Computed values

SCAN run on orthorhombic MoTi₂Ge₂Si₄ [C222] finished: density of states within about 0.2 eV of the Fermi level = 0.288 states/eV per atom
hybrid DFT (HSE06) run on rhombohedral ZrNa₂SeO₆ [R3̄] finished: lattice constant a = 5.372 Å, lattice constant c = 13.18 Å, density = 4.723 g/cm³, mean distance to the nearest neighbour = 1.933 Å, shortest distance from Zr to its first shell of neighbours = 2.064 Å, longest distance from Zr to its first shell of neighbours = 2.064 Å
hybrid DFT (HSE06) run on monoclinic Pb₃Sn₃STe₅ [Cm], -2.4% biaxial strain in the (001) plane, other dimensions held (remark: doubtful: two programs disagree under PBEsol) finished: energy relative to the unstrained cell = 11.56 meV/atom
hybrid DFT (HSE06) run on BiNbO4 [Cmc21] finished: energy of formation = -2.19 eV/atom
SCAN run on tetragonal AlWGe [I4mm] finished: volume = 14.8 Å³/atom
DFT (r2SCAN) run on orthorhombic Mg₃BeTeS₃ [Amm2] finished: onset of strong absorption (10 per μm) = 4.271 eV, reflectance at 589 nm = 15.14 %, refractive index at 589 nm = 2.274, extinction coefficient at 589 nm = 0.000, refractive index at 193 nm = 2.713, extinction coefficient at 193 nm = 1.692
HSE06+D3 run on monoclinic C₆H₁₈SSi₂ [C2/c] finished: calculated smallest direct gap = 5.948 eV
DFT (LDA) run on tetragonal Al₃PAs₂ [I4̄m2] (remark: doubtful) finished: mean electron mass = 0.32 m_e
DFT-PBEsol run on Be4FeSn [F-43m] finished: volume = 9.9 Å³/atom
DFT (r2SCAN) run on orthorhombic ordered W₁.₅Mo₀.₅Si [Fmm2], +2% uniaxial strain along [100] finished: lattice constant a = 5.001 Å, lattice constant b = 8.360 Å, lattice constant c = 8.366 Å, density = 13.36 g/cm³, mean distance to the nearest neighbour = 2.532 Å, shortest distance from W to its first shell of neighbours = 2.548 Å
HSE12s run on tetragonal AgCrTa₂ [P4/mmm] finished: density of states within about 0.2 eV of the Fermi level = 0.623 states/eV per atom, mean Fermi velocity = 4.241 10⁵ m/s
vdW-DF-cx run on triclinic C₄H₅N₃O₂ [P1], at 4 GPa (remark: doubtful) finished: mean electron mass = 2.47 m_e
DFT (r2SCAN) run on trigonal ZrCaTeO₆ [P312] finished: shear modulus (Hill average) = 50.84 GPa, Young's modulus (Hill average) = 131.2 GPa, elastic constant C11 = 241.8 GPa, elastic constant C12 = 121.3 GPa, elastic constant C13 = 55.50 GPa
LAK run on orthorhombic ordered Rb₃OCl₀.₅Br₀.₅ [Cmmm] finished: calculated smallest direct gap = 0.754 eV
r²SCAN+D3(BJ) run on monoclinic C₄H₇I₂NS₂ [Cc], at 10 GPa finished: longest distance from I to its first shell of neighbours = 2.890 Å, change in volume = -27.26 %
DFT (r2SCAN) run on monoclinic Sn₈Au₂Pd₃Co [Pm] finished: volume = 21.3 Å³/atom